{"compound": "Re4Se3Te5", "space_group": "Pm", "method": "LDA", "remark": "doubtful: it includes the strain energy of another functional's geometry", "formation energy [eV/atom]": -0.06}